When HfZr5C5 (C2/m, No. 12) (partner: sapphire(0001), face: (0 1 0)) is calculated with a learned potential, on a structure that it relaxed and DFT didn't, the MLIP work of adhesion to sapphire(0001) (MLIP-relaxed, not DFT-relaxed) is 1.23 J/m2, the adhesion-to-cohesion ratio on sapphire(0001) from a machine-learned interatomic potential (structure optimised by the potential, not by DFT) is 0.31 and the interfacial energy with sapphire(0001) (MLIP, on the MLIP-relaxed structure, no DFT relaxation) is 2.70 J/m2.